Simulation summary

Within DFT (PBEsol), InCdTiCl₆ (indium cadmium titanium chloride) in P312 is found to have a Voigt–Reuss–Hill shear modulus of 7.21 GPa, an E_VRH of 19.33 GPa, a C11 of 43.44 GPa, a C12 of 25.80 GPa, a C13 of 14.62 GPa and a C33 of 16.78 GPa.